At the r2SCAN with a full core hole level, an O atom (neighbours Zn at 1.92 Å (which has 4 O), Zn at 2.01 Å (3 O), In at 2.07 Å (5 O), In at 2.42 Å (5 O)) in low-density non-crystalline InGaZnO₄ (mass density 5.24 g/cm³) (defect-free, quenched sample 1, 1 eV broadening, energy scale calibrated to ZnO's measured peak) (remark: such values missed their lab check; a learned potential made the glass) shows an onset of the O K-edge absorption (where the cross-section reaches 0.25 Mb) of 531.67 eV, a centroid of the O K-edge absorption (over 528 to 548 eV) of 538.51 eV, a peak energy of the O K-edge absorption (1st of 3 peaks) of 532.9 eV, a peak energy of the O K-edge absorption (2nd of 3 peaks) of 536.1 eV and a peak energy of the O K-edge absorption (3rd of 3 peaks) of 540.0 eV.